DFT results

hydroxylated α-Al2O3(0001), with 15.3 bridging OH per nm², reaction O-H* + Y(MeCp)3 → O-Y(MeCp)2* + MeCpH (first ligand exchange), 1.37 nm² surface cell by r2SCAN+rVV10 -> TS bond length of the new H-C bond 1.30 Å, TS bond length of the new Y-O bond 2.52 Å, TS bond length of the scissile O-H bond 1.43 Å, Y-C distance at the transition state (a bond that the reaction breaks, shortest of 5) 2.64 Å, Y-C distance at the transition state (a bond that the reaction breaks, longest of 5) 4.10 Å, lower limit for the imaginary reaction-coordinate frequency of the activated complex 861 cm-1